Within GGA-PBEsol, Nb2V2CN3 in #156 is found to have an E_form of -0.94 eV/atom. ScInAl2N4 in #10 was studied in MACE-MPA-0 (machine-learned potential), where its lowest Γ-point phonon frequency excluding acoustic modes (imaginary reported as negative) equals 127.8 cm-1. Y2In2Se5S in #8 was studied in rVV10, where its compression modulus equals 37 GPa. Within r²SCAN, TaRu5Si4 in #123 (-0.75% (110) biaxial strain) (remark: doubtful) is found to have an energy relative to the unstrained structure of 1.802 meV atom⁻¹. Co2Si3 in P-3m1 was studied in RPA@r²SCAN, where its E_form equals -0.29 eV/atom. AlSeCl7 in #1 (at 6 GPa) was studied in r²SCAN0, where its calculated bandgap energy equals 4.89 eV. NaBeSb in P-6m2 was studied in PET-OMAD-S (machine-learned potential), where its compression modulus equals 34 GPa. MgZnCd2Te4 in Cm (-1.5% biaxial strain in the (010) plane) was studied in r²SCAN, where its longest Cd–neighbour distance in the first coordination sphere equals 2.834 Å and its out-of-plane strain ε⊥ for the (010) orientation equals 1.364 %. WNb2Si2 in #127 was studied in AM05, where its E_form equals -0.57 eV/atom. LiPbSb in #216 was studied in GGA-PBEsol (remark: without LO-TO splitting), where its maximum zone-center phonon frequency (no LO-TO splitting) equals 183 cm-1. KCaIrH6 in #216 was studied in r²SCAN, where its static εr equals 9.4. Within r²SCAN, Al4Si in #87 is found to have a lattice parameter a of 6.242 Å, a c-axis lattice parameter of 3.954 Å, a volumetric mass density of 2.932 g/cm^3 and a mean nearest-neighbor separation of 2.784 Å. Within EAM (force field), CoPdNi4 in #65 (+0.75% (001) biaxial strain) is found to have an atomic volume of 11.7 Å3/atom. TaCuGa2 in #123 was studied in BLYP, where its atomic volume equals 15.8 Å3/atom. BaAuMg2Si in #107 was studied in HSEsol, where its mean density of states in a window of roughly ±0.2 eV centred on EF equals 0.343 states/eV per atom. Within r²SCAN, RhAuAg4 in Pmmm is found to have an E_form of 0.09 eV/atom. Within GGA-PBEsol, CaRh3Ga2 in P6/mmm is found to have an elastic constant C44 of 80.40 GPa, a direction-averaged ωp of 5.175 eV, an ab-plane unscreened plasma frequency of 3.383 eV, an intraband plasma frequency ωp (E ∥ c) of 7.579 eV, an orientation-averaged ρλ product of 11.88 10⁻¹⁶ Ω m² and a ρ0λ within the basal plane of 22.07 10⁻¹⁶ Ω m². Within r²SCAN+rVV10, Sn2O3 in #148 (-1.2% (0001) biaxial strain) is found to have a lowest Γ-point phonon frequency excluding acoustic modes (imaginary reported as negative) of 118.2 cm-1. Within TM, SnGe2SiO8 in #71 is found to have an E_form of -2.00 eV/atom. YTaN2O in #42 was studied in LDA (remark: doubtful), where its directionally averaged hole effective mass (harmonic mean) equals 0.445 m_e. Within GGA-PBEsol, Ba2Sc2AsP in #74 is found to have an atomic volume of 31.2 Å3/atom. Within r²SCAN, Mg3TiPd4 in #123 is found to have a volumetric mass density of 7.154 g/cm^3, a mean nearest-neighbor separation of 2.717 Å, a lattice parameter a of 3.114 Å, a c-axis lattice parameter of 13.08 Å and a mean Ti-site bond distance (CN = 14) of 2.885 Å. HgGa7 in #225 was studied in HSE06, where its calculated bandgap energy equals 0.00 eV. IrSiTe in #14 was studied in GGA-PBEsol, where its isotropic aggregate VS equals 2.979 km s⁻¹ and its Debye temperature ΘD from the average sound velocity equals 368.4 K.